According to PBEsol+DMFT, Ga2CoTaZr5 in Cm, #8 (close pair) has a maximum PM-phase persistent d-shell moment of 0.076 μ_B and a max. d-shell μ_inst of 1.445 μ_B.
At the PBEsol+DMFT level, a neutral Sb-on-Ti antisite in TiSbTe in C2/m (30-atom cell) shows a maximum PM-phase persistent d-shell moment of 0.124 μ_B and a max. d-shell μ_inst of 1.639 μ_B.
At the PBEsol+DMFT level, Hf6VCN6 in I4/mmm shows a maximum PM-phase persistent d-shell moment of 0.613 μ_B and a max. d-shell μ_inst of 1.868 μ_B.
At the PBEsol+DMFT level, an As substitutional on S (4-fold site) in Co2BaS3 in Cmcm, #63 (1 in 12) (remark: doubtful: the result may owe much to the strain of another method's geometry) shows a maximum PM-phase persistent d-shell moment of 0.680 μ_B and a max. d-shell μ_inst of 1.596 μ_B.
At the PBEsol+DMFT level, a Ti substitutional on In (site 2 of 2) in ε-InSe in P-6m2, #187 (1 in 16) shows a maximum PM-phase persistent d-shell moment of 0.940 μ_B and a max. d-shell μ_inst of 1.599 μ_B.
According to PBEsol+DMFT, a Cl substitutional on C (site 2 of 3) in Ti8C5 in R-3m, #166 (1 in 10) has a maximum PM-phase persistent d-shell moment of 0.130 μ_B and a max. d-shell μ_inst of 1.584 μ_B.
According to PBEsol+DMFT, a Mn substitutional on Sn in stannite-type SnZnAg2S4 (1 in 4) has a maximum PM-phase persistent d-shell moment of 3.950 μ_B and a max. d-shell μ_inst of 4.103 μ_B.
According to PBEsol+DMFT, pyrochlore Mn2Sb2O7 (remark: not the ground state) has a maximum PM-phase persistent d-shell moment of 4.893 μ_B and a max. d-shell μ_inst of 4.904 μ_B.
According to PBEsol+DMFT, a neutral Pd vacancy in PdYBa2O6 in Fm-3m, #225 (40-atom cell) has a maximum PM-phase persistent d-shell moment of 0.257 μ_B and a max. d-shell μ_inst of 1.225 μ_B.
At the PBEsol+DMFT level, the (101) surface of Co2ZnAl3 in P4/mmm (8.2 Å film) shows a maximum PM-phase persistent d-shell moment of 0.433 μ_B, a max. d-shell μ_inst of 1.388 μ_B and a quasiparticle mass renormalization of 1.547.
At the PBEsol+DMFT level, the (100) surface of Fe7Ni3 in C2/m (6.3 Å film) shows a maximum PM-phase persistent d-shell moment of 2.622 μ_B and a max. d-shell μ_inst of 2.820 μ_B.
At the PBEsol+DMFT level, Cr4SnSe8 in F-43m shows a maximum PM-phase persistent d-shell moment of 3.132 μ_B and a max. d-shell μ_inst of 3.369 μ_B.
At the PBEsol+DMFT level, an As substitutional on Si (site 1 of 5) in Mo4VSi10 in I4/mmm, #139 (10% As) shows a maximum PM-phase persistent d-shell moment of 0.112 μ_B and a max. d-shell μ_inst of 1.818 μ_B.
According to PBEsol+DMFT, a (110)-oriented CoIr2Ge4 surface in C2/m, #12 (9.8 Å film) has a maximum PM-phase persistent d-shell moment of 0.175 μ_B, a max. d-shell μ_inst of 1.373 μ_B and a quasiparticle mass renormalization of 1.112.
At the PBEsol+DMFT level, the (100) surface of TiFe2Al5 in I4/mmm (3.9 Å film) shows a maximum PM-phase persistent d-shell moment of 2.040 μ_B and a max. d-shell μ_inst of 2.416 μ_B.
According to PBEsol+DMFT, Si substituting for Ge (3-fold site) in Co2Hf3Ge4 in C2/m (1 in 16) has a maximum PM-phase persistent d-shell moment of 0.289 μ_B and a max. d-shell μ_inst of 1.394 μ_B.
At the PBEsol+DMFT level, a Se substitutional on Cl (2-fold site) in NbCl3I in C2/m, #12 (1 in 18) shows a maximum PM-phase persistent d-shell moment of 0.568 μ_B and a max. d-shell μ_inst of 1.645 μ_B.
At the PBEsol+DMFT level, a neutral interstitial H atom in MnCs2F2Cl4 in I4/mmm, #139 (36-atom cell) shows a maximum PM-phase persistent d-shell moment of 3.294 μ_B and a max. d-shell μ_inst of 3.469 μ_B.
At the PBEsol+DMFT level, Pt substituting for Ni (site 3 of 4) in PdNi7 in P4/mmm (7.14% Pt) shows a maximum PM-phase persistent d-shell moment of 0.411 μ_B and a max. d-shell μ_inst of 1.055 μ_B.
According to PBEsol+DMFT, Cu2LuO4 in I4_1/a, #88 has a maximum PM-phase persistent d-shell moment of 0.326 μ_B, a max. d-shell μ_inst of 0.863 μ_B and a quasiparticle mass renormalization of 2.066.
According to PBEsol+DMFT, a (110)-oriented SnCoIrSc surface in F-43m, #216 (8.9 Å film) has a maximum PM-phase persistent d-shell moment of 0.711 μ_B, a max. d-shell μ_inst of 1.527 μ_B and a quasiparticle mass renormalization of 1.843.
At the PBEsol+DMFT level, VTaGe in P-62m, #189 shows a maximum PM-phase persistent d-shell moment of 0.639 μ_B, a max. d-shell μ_inst of 1.950 μ_B and a quasiparticle mass renormalization of 1.481.
At the PBEsol+DMFT level, a neutral H interstitial in KCrSeTe in R3m (28-atom cell) shows a maximum PM-phase persistent d-shell moment of 3.377 μ_B and a max. d-shell μ_inst of 3.569 μ_B.
According to PBEsol+DMFT, a (100)-oriented Mn3Ba2As2O2 surface in I4/mmm, #139 (5.9 Å film) (remark: not the ground state) has a maximum PM-phase persistent d-shell moment of 4.682 μ_B and a max. d-shell μ_inst of 4.714 μ_B.
At the PBEsol+DMFT level, Mo substituting for Fe in Heusler FeCo2Ge in Fm-3m (1 in 8) shows a maximum PM-phase persistent d-shell moment of 2.563 μ_B and a max. d-shell μ_inst of 2.748 μ_B.
At the PBEsol+DMFT level, a neutral Mo interstitial in CrMo2VO6 in R3, #146 (40-atom cell) shows a maximum PM-phase persistent d-shell moment of 1.905 μ_B and a max. d-shell μ_inst of 2.353 μ_B.
According to PBEsol+DMFT, PdSnF6 in R-3 has a maximum PM-phase persistent d-shell moment of 1.848 μ_B and a max. d-shell μ_inst of 1.887 μ_B.
At the PBEsol+DMFT level, an As substitutional on Sn in TiSn2O4 in P4_2/mbc, #135 (1 in 8) (remark: doubtful: the result may have an error that comes from the set-up or the analysis) shows a maximum PM-phase persistent d-shell moment of 0.033 μ_B and a max. d-shell μ_inst of 1.090 μ_B.
According to PBEsol+DMFT, a (100)-oriented MoRbPO5Cl surface in P4/nmm, #129 (12.9 Å film) has a maximum PM-phase persistent d-shell moment of 0.947 μ_B and a max. d-shell μ_inst of 1.702 μ_B.
According to PBEsol+DMFT, a (110)-oriented ZnIrMnTi surface in F-43m, #216 (6.3 Å film) has a maximum PM-phase persistent d-shell moment of 3.604 μ_B and a max. d-shell μ_inst of 3.719 μ_B.
According to PBEsol+DMFT, WNbS3Te in Pmm2, #25 has a maximum PM-phase persistent d-shell moment of 0.127 μ_B and a max. d-shell μ_inst of 1.692 μ_B.
At the PBEsol+DMFT level, the (001) surface of HoTiGe in P4/nmm (7.6 Å film) shows a maximum PM-phase persistent d-shell moment of 0.382 μ_B, a max. d-shell μ_inst of 1.658 μ_B and a quasiparticle mass renormalization of 1.366.